crystal  space group  method  result
C<sub>36</sub>H<sub>30</sub>As<sub>2</sub>N<sub>2</sub>O<sub>4</sub>Pd  No. 2  r2SCAN+rVV10  m<sub>e</sub>* (DOS) 5.8 m_0; conduction band effective density of states N<sub>c</sub> at 300 K 3.5e+20 per cm³; energy offset of the second conduction band from the first 0.17 eV; effective hole mass 32 m_0; hole density-of-states effective mass 13 m_0; effective valence band density of states (300 K) 1.1e+21 per cm³
AuLi<sub>7</sub>N<sub>2</sub>  No. 65  DFT-r2SCAN  m<sub>e</sub>* (DOS) 0.33 m_0; conduction band effective density of states N<sub>c</sub> at 300 K 4.7e+18 per cm³; energy offset of the second conduction band from the first 1.89 eV; effective hole mass 0.33 m_0; hole density-of-states effective mass 0.45 m_0; effective valence band density of states (300 K) 7.6e+18 per cm³
Ba<sub>3</sub>KO<sub>6</sub>Ru  No. 167  DFT-r2SCAN  m<sub>e</sub>* (DOS) 22 m_0; conduction band effective density of states N<sub>c</sub> at 300 K 2.6e+21 per cm³; spacing of the two lowest conduction bands in the spin channel of the CBM 0.00 eV; effective hole mass 10 m_0; hole density-of-states effective mass 15 m_0; effective valence band density of states (300 K) 1.4e+21 per cm³
O<sub>4</sub>VZr  No. 12  r2SCAN+U  m<sub>e</sub>* (DOS) 13 m_0; conduction band effective density of states N<sub>c</sub> at 300 K 1.1e+21 per cm³; spacing of the two lowest conduction bands in the spin channel of the CBM 0.00 eV; effective hole mass 6.9 m_0; hole density-of-states effective mass 13 m_0; effective valence band density of states (300 K) 1.1e+21 per cm³
marcasite-type OsTe<sub>2</sub>  -  DFT-r2SCAN  m<sub>e</sub>* (DOS) 0.66 m_0; conduction band effective density of states N<sub>c</sub> at 300 K 1.3e+19 per cm³; energy offset of the second conduction band from the first 0.44 eV; effective hole mass 0.56 m_0; hole density-of-states effective mass 0.90 m_0; effective valence band density of states (300 K) 2.1e+19 per cm³
MnS<sub>4</sub>V<sub>2</sub>  No. 12  DFT-r2SCAN  m<sub>e</sub>* (DOS) 1.2 m_0; conduction band effective density of states N<sub>c</sub> at 300 K 3.3e+19 per cm³; spacing of the two lowest conduction bands in the spin channel of the CBM 0.02 eV; ΔE from CBM to opposite-spin CBM 0.30 eV; effective hole mass 1.0 m_0; hole density-of-states effective mass 1.1 m_0
ClO<sub>4</sub>ThV  No. 12  DFT-r2SCAN  m<sub>e</sub>* (DOS) 2.9 m_0; conduction band effective density of states N<sub>c</sub> at 300 K 1.2e+20 per cm³; energy offset of the second conduction band from the first 0.01 eV; effective hole mass 1.9 m_0; hole density-of-states effective mass 8.2 m_0; effective valence band density of states (300 K) 5.9e+20 per cm³
RbSrPuBr6  P-31c  r2SCAN+rVV10  m<sub>e</sub>* (DOS) 15 m_0; conduction band effective density of states N<sub>c</sub> at 300 K 1.5e+21 per cm³; spacing of the two lowest conduction bands in the spin channel of the CBM 0.00 eV; ΔE from CBM to opposite-spin CBM 1.68 eV; hole density-of-states effective mass 22 m_0; effective valence band density of states (300 K) 2.6e+21 per cm³
LiIn(CO3)2  R-3  DFT-r2SCAN  m<sub>e</sub>* (DOS) 1.4 m_0; conduction band effective density of states N<sub>c</sub> at 300 K 4e+19 per cm³; energy offset of the second conduction band from the first 1.74 eV; effective hole mass 3.2 m_0; hole density-of-states effective mass 16 m_0; effective valence band density of states (300 K) 1.6e+21 per cm³
Cl<sub>2</sub>I<sub>4</sub>MoTl<sub>2</sub>  No. 2  r2SCAN+U+rVV10  m<sub>e</sub>* (DOS) 2.7 m_0; conduction band effective density of states N<sub>c</sub> at 300 K 1.1e+20 per cm³; spacing of the two lowest conduction bands in the spin channel of the CBM 1.82 eV; effective hole mass 1.7 m_0; hole density-of-states effective mass 3.0 m_0; effective valence band density of states (300 K) 1.3e+20 per cm³
C<sub>4</sub>H<sub>8</sub>N<sub>2</sub>O<sub>5</sub>  No. 62  r2SCAN+rVV10  m<sub>e</sub>* (DOS) 4.5 m_0; conduction band effective density of states N<sub>c</sub> at 300 K 2.4e+20 per cm³; energy offset of the second conduction band from the first 0.03 eV; effective hole mass 11 m_0; hole density-of-states effective mass 20 m_0; effective valence band density of states (300 K) 2.2e+21 per cm³
C<sub>21</sub>H<sub>15</sub>BiO<sub>6</sub>  No. 146  r2SCAN+rVV10  m<sub>e</sub>* (DOS) 6.2 m_0; conduction band effective density of states N<sub>c</sub> at 300 K 3.9e+20 per cm³; energy offset of the second conduction band from the first 0.01 eV; effective hole mass 3.7 m_0; hole density-of-states effective mass 10 m_0; effective valence band density of states (300 K) 8e+20 per cm³
Li3BaSr2BiSb2  Amm2  r2SCAN+rVV10  m<sub>e</sub>* (DOS) 0.51 m_0; conduction band effective density of states N<sub>c</sub> at 300 K 9.1e+18 per cm³; energy offset of the second conduction band from the first 0.51 eV; effective hole mass 0.37 m_0; hole density-of-states effective mass 0.44 m_0; effective valence band density of states (300 K) 7.2e+18 per cm³
NaTl2Rh3F12  R-3m  DFT-r2SCAN  m<sub>e</sub>* (DOS) 9.2 m_0; conduction band effective density of states N<sub>c</sub> at 300 K 7e+20 per cm³; energy offset of the second conduction band from the first 0.00 eV; effective hole mass 8.3 m_0; hole density-of-states effective mass 15 m_0; effective valence band density of states (300 K) 1.4e+21 per cm³
EuI<sub>2</sub>·2H<sub>2</sub>O  No. 15  DFT-r2SCAN  m<sub>e</sub>* (DOS) 0.19 m_0; conduction band effective density of states N<sub>c</sub> at 300 K 2.2e+18 per cm³; spacing of the two lowest conduction bands in the spin channel of the CBM 0.45 eV; ΔE from CBM to opposite-spin CBM 0.21 eV; hole density-of-states effective mass 45 m_0; effective valence band density of states (300 K) 7.5e+21 per cm³
I<sub>5</sub>Rb<sub>4</sub>Tl  No. 71  r2SCAN+rVV10  m<sub>e</sub>* (DOS) 2.2 m_0; conduction band effective density of states N<sub>c</sub> at 300 K 8.1e+19 per cm³; energy offset of the second conduction band from the first 0.00 eV; effective hole mass 1.2 m_0; hole density-of-states effective mass 4.4 m_0; effective valence band density of states (300 K) 2.3e+20 per cm³
CoPO4  Pna21  r2SCAN+U  m<sub>e</sub>* (DOS) 10 m_0; conduction band effective density of states N<sub>c</sub> at 300 K 8.4e+20 per cm³; spacing of the two lowest conduction bands in the spin channel of the CBM 0.00 eV; effective hole mass 18 m_0; hole density-of-states effective mass 19 m_0; effective valence band density of states (300 K) 2.1e+21 per cm³
high-temperature clinopyroxene CrLiO<sub>6</sub>Si<sub>2</sub>  -  r2SCAN+U  m<sub>e</sub>* (DOS) 9.6 m_0; conduction band effective density of states N<sub>c</sub> at 300 K 7.5e+20 per cm³; spacing of the two lowest conduction bands in the spin channel of the CBM 0.00 eV; effective hole mass 14 m_0; hole density-of-states effective mass 14 m_0; effective valence band density of states (300 K) 1.4e+21 per cm³
F<sub>6</sub>Fr<sub>2</sub>NaY  No. 225  DFT-r2SCAN  m<sub>e</sub>* (DOS) 0.40 m_0; conduction band effective density of states N<sub>c</sub> at 300 K 6.3e+18 per cm³; energy offset of the second conduction band from the first 1.29 eV; effective hole mass 5.2 m_0; hole density-of-states effective mass 25 m_0; effective valence band density of states (300 K) 3e+21 per cm³
TlUO3  Pm-3m  r2SCAN+U  m<sub>e</sub>* (DOS) 12 m_0; conduction band effective density of states N<sub>c</sub> at 300 K 1e+21 per cm³; spacing of the two lowest conduction bands in the spin channel of the CBM 0.00 eV; effective hole mass 12 m_0; hole density-of-states effective mass 11 m_0; effective valence band density of states (300 K) 9.6e+20 per cm³
Ba<sub>2</sub>Se<sub>4</sub>SnSr  No. 10  r2SCAN+rVV10  m<sub>e</sub>* (DOS) 0.86 m_0; conduction band effective density of states N<sub>c</sub> at 300 K 2e+19 per cm³; energy offset of the second conduction band from the first 0.04 eV; effective hole mass 0.83 m_0; hole density-of-states effective mass 1.4 m_0; effective valence band density of states (300 K) 4.4e+19 per cm³
CsLuO<sub>8</sub>Se<sub>2</sub>  No. 147  DFT-r2SCAN  m<sub>e</sub>* (DOS) 0.61 m_0; conduction band effective density of states N<sub>c</sub> at 300 K 1.2e+19 per cm³; energy offset of the second conduction band from the first 1.15 eV; effective hole mass 12 m_0; hole density-of-states effective mass 21 m_0; effective valence band density of states (300 K) 2.4e+21 per cm³
Li<sub>3</sub>Pm<sub>2</sub>S<sub>6</sub>Y  No. 12  DFT-r2SCAN  m<sub>e</sub>* (DOS) 1.2 m_0; conduction band effective density of states N<sub>c</sub> at 300 K 3.3e+19 per cm³; energy offset of the second conduction band from the first 0.54 eV; effective hole mass 0.97 m_0; hole density-of-states effective mass 2.3 m_0; effective valence band density of states (300 K) 8.9e+19 per cm³
CaLa<sub>2</sub>Te<sub>4</sub>  No. 10  r2SCAN+rVV10  m<sub>e</sub>* (DOS) 0.62 m_0; conduction band effective density of states N<sub>c</sub> at 300 K 1.2e+19 per cm³; energy offset of the second conduction band from the first 0.08 eV; effective hole mass 1.1 m_0; hole density-of-states effective mass 1.7 m_0; effective valence band density of states (300 K) 5.5e+19 per cm³